Computed values

formula, space group, case, method, result
2H-AlN, -, "Zn_Al defect, charge 0, spin 1/2, about C3v symmetry, nucleus: Zn with 4 N at 1.97 to 2.23 Å, part of the defect, 2.23 Å from the atom with the most spin", HSE, ⁶⁷Zn quadrupolar coupling constant CQ 54.9 MHz; asymmetry parameter of the electric-field-gradient (EFG) tensor 0.00; site spin magnetisation (Voronoi-cell integration) 0.046 electrons; spin-up minus spin-down s occupation in the atom's PAW sphere -0.011 electrons; local p-channel spin population (PAW-sphere projection) 0.015 electrons; integrated d spin density inside the atomic PAW sphere 0.044 electrons
C, Fd-3m, "Zn_C defect, charge +1, spin 3/2, about Td symmetry, nucleus: Zn with 4 C at 1.82 Å, part of the defect, 1.82 Å from the atom with the most spin", HSE, ⁶⁷Zn quadrupolar coupling constant CQ 0.00 MHz; site spin magnetisation (Voronoi-cell integration) 0.337 electrons; spin-up minus spin-down s occupation in the atom's PAW sphere -0.024 electrons; local p-channel spin population (PAW-sphere projection) 0.376 electrons; integrated d spin density inside the atomic PAW sphere 0.131 electrons